Computed values

Task: estimate the DFT-PBEsol result for a thin (110)-oriented layer of MnFe2PdNi2 (~7 Å thick, outermost Mn replaced by Pt).
Answer: magnetic moment per atom 1.57 μB per atom